First-principles data

Formula, Space group, Functional, Result
LaHfZn2, No. 123, DFT-r2SCAN, absorption of a small sphere in water (400 to 700 nm) 13 μm²/μm³; absorption of a small sphere in water (700 to 1350 nm) 4.7 μm²/μm³
Sc3Zn2Ga4, No. 12, DFT-r2SCAN, unscreened plasma energy of free electrons 4.48 eV; least unscreened plasma energy over polarisations 4.13 eV; lowest plasmon 14.57 eV; sunlight absorbed by an opaque piece 46 %; daylight through a 10 nm film 26 %; width of hyperbolic range 0.00 eV
La2NbIr3Ge4, No. 115, DFT-r2SCAN, resistivity times mean free path along worst axis 29.5 ×10⁻¹⁶ Ω m²
K3AuH4, No. 59, DFT-r2SCAN, electron mass (along b) 0.51 m_e; electron mass (along a) 0.56 m_e; electron mass (along c) 0.58 m_e
CsS3, No. 2, r2SCAN+rVV10, "electrons per atom (filled shells, Cs 5p) 6.0; band centre from the valence band top (filled shells, Cs 5p) -8.09 eV; electrons per atom (filled shells, S 3p) 4.3; band centre from the valence band top (filled shells, S 3p) -3.29 eV"
Ba2Pd6GaAl, R-3m, DFT-r2SCAN, mean Bader basin volume (Ba) 27.0 Å³; mean Bader basin volume (Pd) 23.5 Å³; mean Bader basin volume (Ga) 16.6 Å³; mean Bader basin volume (Al) 7.2 Å³
parabrandtite (Ca2Mn(AsO4)2·2H2O), -, r2SCAN+U, nearest neighbours (H–O) 0.99 Å; nearest neighbours (As–O) 1.67 Å; nearest neighbours (Mn–O) 2.12 Å; nearest neighbours (Ca–O) 2.33 Å
Sc12NbC7, R-3, DFT-r2SCAN, mean Bader charge (Nb) 1.82 e; mean Bader charge (C) -2.24 e
AgCuPdF6, No. 102, DFT-r2SCAN, gap slope with pressure 5.6 meV/GPa; theoretical gap slope with log volume -0.56 eV; log moment slope with log volume 0.31; hydrostatic bulk modulus 100 GPa
SrRhPdSn2, No. 129, DFT-r2SCAN, permittivity at 633 nm (ε1) -9.4; permittivity at 633 nm (ε2) 15
NaMnP, No. 129, DFT-HSE06, theoretical band gap 1.68 eV
RbAgPaSe3, No. 63, r2SCAN+rVV10, theoretical least direct gap 0.84 eV; theoretical band gap with spin-orbit coupling 0.69 eV
Rb3Cd2NiF9, No. 164, r2SCAN+U, net magnetic moment 0.00 μB/atom
KPu2Cl6, No. 162, r2SCAN+U, site moments (Pu) 5.12 μB
CaLa2Pd4Sb3, No. 115, DFT-r2SCAN, plasma frequency 2.56 eV; rms Fermi velocity 4.21 ×10⁵ m/s; resistivity times mean free path 33.6 ×10⁻¹⁶ Ω m²; lowest plasma frequency 2.18 eV; highest plasma frequency 2.73 eV; resistivity times mean free path along best axis 27.8 ×10⁻¹⁶ Ω m²
CsBaB3O6, P321, DFT-r2SCAN, "electrons per atom (filled shells, Cs 5p) 5.9; band centre from the valence band top (filled shells, Cs 5p) -6.75 eV; electrons per atom (filled shells, Ba 5p) 5.9; band centre from the valence band top (filled shells, Ba 5p) -10.27 eV; electrons per atom (filled shells, B 2p) 1.1; band centre from the valence band top (filled shells, B 2p) -4.83 eV"
CeHgF6, Fm-3m, DFT-r2SCAN, volume 22.0 Å³/atom
Ca3In2, No. 15, DFT-r2SCAN, plasma frequency 2.61 eV; rms Fermi velocity 3.69 ×10⁵ m/s; resistivity times mean free path 29.5 ×10⁻¹⁶ Ω m²; lowest plasma frequency 2.33 eV; highest plasma frequency 2.90 eV; resistivity times mean free path along best axis 26.2 ×10⁻¹⁶ Ω m²
FeSnOS, No. 129, DFT-r2SCAN, field gradient Vzz (Fe) 4.97 ×10²¹ V/m²; field gradient's asymmetry (Fe) 0.18; field gradient Vzz (Sn) -12.3 ×10²¹ V/m²; field gradient's asymmetry (Sn) 0.01; field gradient Vzz (O) -3.70 ×10²¹ V/m²; field gradient's asymmetry (O) 0.07
Sc3MgAl12, No. 123, DFT-r2SCAN, bulk modulus 89 GPa
Ni2Pt2Cu, No. 71, DFT-r2SCAN, resistivity times mean free path along worst axis 12.0 ×10⁻¹⁶ Ω m²; spin polarisation of current 30 %
Na2Li2ZrSe4, No. 12, r2SCAN shifted to the HSE06 gap, theoretical onset above band gap 0.07 eV; onset of direct absorption at 10 per μm 2.87 eV; direct absorption at 589 nm 9.4 per μm; efficiency of an ideal solar cell 0.5 μm thick by direct absorption 27.2 %
NbTeI3, No. 13, r2SCAN+rVV10, volume 35.7 Å³/atom
cobalt sulfate, No. 63, r2SCAN+U, electron density of states mass 42 m_e; effective density of conduction states at 300 K 6.9e+21 per cm³; distance to the next conduction band of its spin 0.00 eV; hole mass 5.9 m_e; hole density of states mass 6.2 m_e; effective density of valence states at 300 K 3.8e+20 per cm³